First-principles data

## tetragonal MgV4Ir5 in P4/mmm
r²SCAN results
nearest neighbours (V–Ir): 2.56 Å
nearest neighbours (Mg–Ir): 2.78 Å

## Tl2Ag2HfTe4 in C2/m
r²SCAN+rVV10 results
nearest neighbours (Ag–Te): 2.77 Å
nearest neighbours (Hf–Te): 2.93 Å
nearest neighbours (Tl–Te): 3.37 Å

## rhombohedral RaAgF6 in R-3m
r²SCAN results
nearest neighbours (Ag–F): 1.98 Å
nearest neighbours (Ra–F): 2.87 Å

## trigonal Rb3CaV2F9 in P-3m1
r²SCAN+U results
nearest neighbours (V–F): 2.07 Å
nearest neighbours (Ca–F): 2.22 Å
nearest neighbours (Rb–F): 2.98 Å

## Na3BiPu2S6 in C2/m
r²SCAN results
nearest neighbours (Pu–S): 2.81 Å
nearest neighbours (Bi–S): 2.83 Å
nearest neighbours (Na–S): 2.93 Å

## hexagonal CeRuSnH2 in P63/mmc
r²SCAN results
nearest neighbours (Ru–H): 1.72 Å
nearest neighbours (Sn–H): 2.60 Å
nearest neighbours (Ce–H): 2.65 Å

## tetragonal MgZr3Tc2 in P4/mmm
r²SCAN results
nearest neighbours (Zr–Tc): 2.77 Å
nearest neighbours (Mg–Zr): 3.16 Å

## cubic ZrCoPtIn in F-43m
r²SCAN results
nearest neighbours (Co–In): 2.81 Å
nearest neighbours (Zr–Co): 2.81 Å
nearest neighbours (Zr–Pt): 2.81 Å

## monoclinic La3Ag4Au2 in C2/m
r²SCAN results
nearest neighbours (Ag–Ag): 2.72 Å
nearest neighbours (Ag–Au): 2.77 Å
nearest neighbours (La–Au): 3.28 Å

## orthorhombic LaZn3In in Cmme
r²SCAN results
nearest neighbours (Zn–Zn): 2.46 Å
nearest neighbours (Zn–In): 2.74 Å
nearest neighbours (La–Zn): 3.21 Å

## orthorhombic MgSc2S3 in Pnma
r²SCAN results
nearest neighbours (Mg–S): 2.55 Å
nearest neighbours (Sc–S): 2.58 Å

## trigonal AgTaF6 in P-31c
r²SCAN results
nearest neighbours (Ta–F): 1.91 Å
nearest neighbours (Ag–F): 2.45 Å